First-principles data

free-standing (001) slab of polar orthorhombic (Pca21) Hf0.5Zr0.5O2 with 6 cation layers, polar axis [001], Hf planes alternating with Zr planes, adsorbed F⁻ (positive face) and F on O sites (negative face), each at a coverage of 1 per 26 Å² by one-shot HSE06 on r2SCAN+rVV10 orbitals and geometries (remark: not checked against measurements; rough, as the bare film leaves this phase) -> energy of reaction of HF with the clean slab to give surface charges and H2O, per charge pair (negative if downhill) -1.031 eV